Simulation summary

We ran DFT (PBE) on WSe3 (space group P4/nmm) (remark: doubtful) and found that its density of states within about 0.2 eV of the Fermi level is 0.319 states/eV per atom.
We ran rev-vdW-DF2 on GeC (space group P63/mmc) and found that its density is 4.333 g/cm³, its mean distance to the nearest neighbour is 1.866 Å, its lattice constant a is 3.232 Å, its lattice constant c is 7.172 Å and its mean distance from the Ge site to its 3 nearest neighbours is 1.866 Å.